Calculated properties

NiGe (nickel germanide) (P4/nmm), under biaxial strain of -4.5% in the (110) plane by r2SCAN meta-GGA => unit-cell parameter a 3.275 Å, unit-cell edge length c 4.553 Å, crystal density 8.957 g cm⁻³, mean NN distance 2.240 Å, minimum first-shell distance around Ni 2.240 Å, longest Ni bond length in the first coordination shell 2.779 Å
MgAs2O6 (P-31m) by HSE06 hybrid DFT => unit-cell parameter a 4.758 Å, unit-cell edge length c 4.559 Å, crystal density 5.019 g cm⁻³, mean NN distance 1.857 Å
Ba2AuP (R3m) by r2SCAN meta-GGA => unit-cell parameter a 4.628 Å, unit-cell edge length c 23.79 Å, crystal density 5.673 g cm⁻³, mean NN distance 3.250 Å
LaNiO4 (P-1), uniaxial [001] strain of +1% by DFT (PBEsol) => unit-cell parameter a 3.890 Å, b lattice parameter 3.939 Å, unit-cell edge length c 5.883 Å, crystal density 5.656 g cm⁻³, mean NN distance 1.777 Å, minimum first-shell distance around La 2.415 Å
In6NP2As3 (P3m1), under biaxial strain of -1% in the (0001) plane by r2SCAN meta-GGA => unit-cell parameter a 4.106 Å, unit-cell edge length c 20.50 Å, crystal density 5.490 g cm⁻³, mean NN distance 2.479 Å, minimum first-shell distance around In 2.166 Å, longest In bond length in the first coordination shell 2.631 Å
AgGeSiP3 (P1) by DFT (PBEsol) => unit-cell parameter a 3.757 Å, b lattice parameter 5.551 Å, unit-cell edge length c 6.609 Å, crystal density 4.206 g cm⁻³, mean NN distance 2.279 Å, mean interatomic distance between phosphorus and its 4 nearest neighbouring atoms 2.348 Å
CoPd5 (P-62m) by DFT (PBEsol) => unit-cell parameter a 4.693 Å, unit-cell edge length c 4.428 Å, crystal density 11.62 g cm⁻³, mean NN distance 2.680 Å
In2GaAsSb2 (P3m1) by r2SCAN meta-GGA => unit-cell parameter a 4.432 Å, unit-cell edge length c 21.76 Å, crystal density 5.543 g cm⁻³, mean NN distance 2.679 Å, minimum first-shell distance around In 2.637 Å, longest In bond length in the first coordination shell 2.847 Å
CdZnS2 (Pmn21) by r2SCAN meta-GGA => unit-cell parameter a 3.954 Å, b lattice parameter 8.013 Å, unit-cell edge length c 5.621 Å, crystal density 4.510 g cm⁻³, mean NN distance 2.382 Å
Zn4SSeTe2 (Cm), +3% uniaxial strain along [010] by HSE06 hybrid DFT => unit-cell parameter a 13.71 Å, b lattice parameter 4.270 Å, unit-cell edge length c 7.102 Å, crystal density 5.109 g cm⁻³, mean NN distance 2.466 Å, minimum first-shell distance around Te 2.595 Å
rock-salt barium oxide by HSE06 hybrid DFT => unit-cell parameter a 5.529 Å, crystal density 6.027 g cm⁻³, mean NN distance 2.764 Å, minimum first-shell distance around O 2.764 Å, longest O bond length in the first coordination shell 2.764 Å [experiment: a = 5.52 Å, density 5.992 g/cm³ (cubic, single crystal, 298 K)]
anatase TiO2 (I41/amd) by r2SCAN meta-GGA => unit-cell parameter a 3.787 Å, unit-cell edge length c 9.589 Å, crystal density 3.858 g cm⁻³, mean NN distance 1.937 Å, mean interatomic distance between titanium and its 6 nearest neighbouring atoms 1.954 Å [experiment: a = 3.785, c = 9.513 Å (anatase, powder, diffraction database), density 3.9 g/cm³ (anatase, theoretical density)]
W8NbMo (P-1), under biaxial strain of -1.5% in the (001) plane by r2SCAN meta-GGA => unit-cell parameter a 5.193 Å, b lattice parameter 5.194 Å, unit-cell edge length c 6.398 Å, crystal density 17.47 g cm⁻³, mean NN distance 2.709 Å, minimum first-shell distance around Nb 2.721 Å
CdSnGeO4 (Pmc21) by r2SCAN meta-GGA => unit-cell parameter a 3.173 Å, b lattice parameter 9.360 Å, unit-cell edge length c 6.177 Å, crystal density 6.657 g cm⁻³, mean NN distance 2.043 Å
PdCu2 (C2/m), -1.2% uniaxial strain along [100] by r2SCAN meta-GGA => unit-cell parameter a 7.929 Å, b lattice parameter 3.818 Å, unit-cell edge length c 5.183 Å, crystal density 10.20 g cm⁻³, mean NN distance 2.550 Å, minimum first-shell distance around Cu 2.543 Å
Ga3AlN4 (P3m1), under biaxial strain of +2.4% in the (0001) plane by r2SCAN meta-GGA => unit-cell parameter a 3.243 Å, unit-cell edge length c 10.17 Å, crystal density 5.236 g cm⁻³, mean NN distance 1.946 Å, minimum first-shell distance around Al 1.895 Å, longest Al bond length in the first coordination shell 1.948 Å